First-principles data

Q: What does r2SCAN give for molybdenum mononitride (space group Pnma)?
A: The unrelaxed bulk modulus (homogeneous strain, fixed internal coordinates) is 370 GPa.

Q: What does RPBE give for elemental iron (space group Im-3m) (ferromagnetic)?
A: The unrelaxed bulk modulus (homogeneous strain, fixed internal coordinates) is 164 GPa.

Task: estimate the r2SCAN result for NiSi (space group Pnma).
Answer: unrelaxed bulk modulus (homogeneous strain, fixed internal coordinates) 191 GPa

Q: What does r2SCAN give for Al (space group Fm-3m)?
A: The unrelaxed bulk modulus (homogeneous strain, fixed internal coordinates) is 94 GPa.